Computed values

Q: What does DFT (PBEsol) give for HgSbAs [R3m]?
A: The cell parameter a is 3.896 Å, the c is 17.87 Å, the mass density is 8.427 g cm⁻³ and the mean nearest-neighbour (NN) spacing is 2.834 Å.